Calculated properties

1. Ba2LuPO6 in Fm-3m, +1.6% biaxial strain in the (001) plane: PET-MAD-S 1.6 (machine-learned potential) E(ε) − E(0) 6.219 meV atom⁻¹, mean in-plane stress (negative in compression) 4.828 GPa
2. beta-PtO2, -4.5% [001] uniaxial strain: DFT-r2SCAN E(ε) − E(0) 25.72 meV atom⁻¹, stress along the uniaxial loading direction (positive for tension) -16.18 GPa
3. SnGeSeTe in P2_1/m, +2% [010] uniaxial strain: optB88-vdW E(ε) − E(0) 1.434 meV atom⁻¹, stress along the uniaxial loading direction (positive for tension) 0.788 GPa
4. Au5Sn in R32, -0.75% uniaxial strain along [0001]: DFT-r2SCAN (remark: doubtful: the k-mesh, or the interpolation on it, may be too coarse) E(ε) − E(0) 0.259 meV atom⁻¹, stress along the uniaxial loading direction (positive for tension) -0.688 GPa
5. InGa3P3Sb in P3m1, (11-20)-plane biaxial strain: +1.6%: AM05 E(ε) − E(0) 4.734 meV atom⁻¹, mean in-plane stress (negative in compression) 2.147 GPa
6. InAl2N3 in P3m1, +2% [0001] uniaxial strain: WC E(ε) − E(0) 4.965 meV atom⁻¹, stress along the uniaxial loading direction (positive for tension) 6.764 GPa
7. Mg3MoP4 in Pmn2_1, -0.5% [100] uniaxial strain: PET-OMAD-S (machine-learned potential) E(ε) − E(0) 0.049 meV atom⁻¹, stress along the uniaxial loading direction (positive for tension) -0.127 GPa
8. CdZnSe2 in R3m, (0001)-plane biaxial strain: +2%: SevenNet-l3i5 (machine-learned potential) E(ε) − E(0) 5.528 meV atom⁻¹, mean in-plane stress (negative in compression) 1.636 GPa
9. BaSnF6 in R-3m, +2% uniaxial strain along [11-20], other dimensions held: DFT-r2SCAN E(ε) − E(0) 1.672 meV atom⁻¹, stress along the uniaxial loading direction (positive for tension) 1.683 GPa
10. Ca2FeCo3Si2P2 in C2, (001)-plane biaxial strain: +2.4%: PET-MAD-S 1.6 (machine-learned potential) E(ε) − E(0) 11.89 meV atom⁻¹, mean in-plane stress (negative in compression) 5.234 GPa
11. D022 NbAl3 in I4/mmm, -2.4% biaxial strain in the (110) plane, other dimensions held: MACE-MPA-0 (machine-learned potential) E(ε) − E(0) 25.91 meV atom⁻¹, mean in-plane stress (negative in compression) -11.91 GPa
12. Hf2N2S in P-3m1, ε = +2.25% along [0001], all other strain components zero: DFT-r2SCAN E(ε) − E(0) 6.034 meV atom⁻¹, stress along the uniaxial loading direction (positive for tension) 6.226 GPa
13. GeSi5N8 in F-43m, +1.6% [111] uniaxial strain: DFT-r2SCAN E(ε) − E(0) 4.926 meV atom⁻¹, stress along the uniaxial loading direction (positive for tension) 11.52 GPa
14. tetragonal ZrO2, -2% [001] uniaxial strain: DFT-PBEsol E(ε) − E(0) 4.367 meV atom⁻¹, stress along the uniaxial loading direction (positive for tension) -6.509 GPa
15. HfZrS4 in P-3m1, +2.25% biaxial strain in the (0001) plane: MACE-MPA-0+D3(BJ) (machine-learned potential) E(ε) − E(0) 11.71 meV atom⁻¹, mean in-plane stress (negative in compression) 3.612 GPa
16. CsAcSe2 in P6_3/mmc, (11-20) in-plane biaxial strain of +1.6%, no out-of-plane cell relaxation: optB86b-vdW E(ε) − E(0) 4.142 meV atom⁻¹, mean in-plane stress (negative in compression) 1.094 GPa
17. Ga3AlP2Sb2 in R3m, -1.2% uniaxial strain along [11-20]: DFT-PBEsol E(ε) − E(0) 0.867 meV atom⁻¹, stress along the uniaxial loading direction (positive for tension) -1.052 GPa
18. Ruddlesden-Popper Ba2SnO4 in I4/mmm, +4.5% uniaxial strain along [100]: PET-MAD-S 1.6 (machine-learned potential) E(ε) − E(0) 14.79 meV atom⁻¹, stress along the uniaxial loading direction (positive for tension) 6.035 GPa
19. C in R-3m, +2.4% shear strain between [1-100] and [0001]: r2SCAN+rVV10 (remark: doubtful: the cell may not be fully relaxed) E(ε) − E(0) -0.122 meV atom⁻¹, shearing stress -0.101 GPa
20. CsCuC2 in P4_2/mmc, +1.5% [110] uniaxial strain: DFT-r2SCAN E(ε) − E(0) 0.095 meV atom⁻¹, stress along the uniaxial loading direction (positive for tension) 0.075 GPa
21. brownmillerite Sr2In2O5, ε = +1.6% along [100], all other strain components zero: DFT-r2SCAN E(ε) − E(0) 1.983 meV atom⁻¹, stress along the uniaxial loading direction (positive for tension) 2.509 GPa
22. MgCd4S2Se3 in R3m, ε = -4.5% along [0001], all other strain components zero: r2SCAN+rVV10 E(ε) − E(0) 15.20 meV atom⁻¹, stress along the uniaxial loading direction (positive for tension) -4.095 GPa
23. In4BiSb2Se in I-42m, (100)-plane biaxial strain: +1%: PET-OMAD-S (machine-learned potential) E(ε) − E(0) 1.013 meV atom⁻¹, mean in-plane stress (negative in compression) 0.484 GPa
24. chalcopyrite ZnSnN2 in I-42d, (001)-plane biaxial strain: -1%: DFT-r2SCAN E(ε) − E(0) 1.475 meV atom⁻¹, mean in-plane stress (negative in compression) -1.773 GPa
25. rhombohedral perovskite LaAlO3, ε = +2.4% along [1-100], all other strain components zero: DFT-r2SCAN E(ε) − E(0) 7.123 meV atom⁻¹, stress along the uniaxial loading direction (positive for tension) 8.569 GPa
26. CaVZnF6 in P312, (0001) in-plane biaxial strain of +3.6%, no out-of-plane cell relaxation: MACE-MPA-0 (machine-learned potential) E(ε) − E(0) 19.84 meV atom⁻¹, mean in-plane stress (negative in compression) 6.004 GPa
27. Ba2Y2O5 in C2/m, -1.5% [100] uniaxial strain: DFT-PBEsol E(ε) − E(0) 1.432 meV atom⁻¹, stress along the uniaxial loading direction (positive for tension) -1.807 GPa
28. YPd in Cmcm, +2.4% [010] uniaxial strain: MEAM (force field) E(ε) − E(0) 6.821 meV atom⁻¹, stress along the uniaxial loading direction (positive for tension) 3.900 GPa
29. CdHOBr in P6_3mc, (0001)-plane biaxial strain: +3%: DFT-PBEsol E(ε) − E(0) 8.129 meV atom⁻¹, mean in-plane stress (negative in compression) 2.617 GPa
30. Cs3TeO4F in P-43m, (111) in-plane biaxial strain of +3%, no out-of-plane cell relaxation: rMS-RPBEl E(ε) − E(0) 3.658 meV atom⁻¹, mean in-plane stress (negative in compression) 0.725 GPa
31. orthorhombic SiS2 in Ibam, +3.6% shear, axes [100] and [010]: r2SCAN+D3(BJ) E(ε) − E(0) 1.108 meV atom⁻¹, shearing stress 0.410 GPa
32. Cs2NaRhF6 in Fm-3m, +4.5% biaxial strain in the (001) plane: DFT (LDA) E(ε) − E(0) 15.57 meV atom⁻¹, mean in-plane stress (negative in compression) 3.292 GPa